Calculated properties

With r2SCAN, we obtain for niobium segregated at the Ru(0001)∥O-terminated α-quartz SiO₂(0001) coincidence interface (solute occupying the most open Ru site, one per 0.82 nm², surface cells matched 13:4, rotated by 13.9°, SiO₂ strained -0.9% and -0.9%) (remark: not checked against measurements; an idealized interface, with no sites tried inside the SiO2; may depend strongly on the coverage) an energy of the segregated solute minus that of the solute on a substitutional site in bulk Ru of -2.36 eV.
Calculations on Cr at the (213̄1) twin boundary in hcp Ru (substituted for the most compressed Ru atom, one solute atom per 0.93 nm² of grain boundary) with r2SCAN (remark: this method missed its lab check) yield an energy of the segregated solute minus that of the solute on a substitutional site in bulk Ru of -0.10 eV.
With PBEsol, we obtain for Ge-segregated Ru(0001)/3C-SiC(111) coincidence interface, Si-terminated (one solute per 0.76 nm² of interface, lattice-matched at 4:3 surface cells with a 30° twist, mismatch strain of 1.4% and 1.4% taken up by SiC) (remark: not checked against measurements; an idealized interface, with no sites tried inside the SiC) a segregation energy at the most stable site, relative to a substitutional site in bulk Ru (negative = favorable segregation) of -0.55 eV.